monoclinic Pd2Cu3Ag2 (space group C2/m, no. 12) by r2SCAN → ε1 at 633 nm -8.5, dielectric loss factor ε″ at 633 nm wavelength 14
tetragonal Ca2RhPd3Ge4 (space group P-4m2, no. 115) by r2SCAN → ε1 at 633 nm -9.9, dielectric loss factor ε″ at 633 nm wavelength 16
tetragonal VMn4Al3 (space group P4/mmm, no. 123) by r2SCAN → ε1 at 633 nm 2.7, dielectric loss factor ε″ at 633 nm wavelength 19
orthorhombic ZrPTe (space group Immm, no. 71) by r2SCAN → ε1 at 633 nm 11, dielectric loss factor ε″ at 633 nm wavelength 11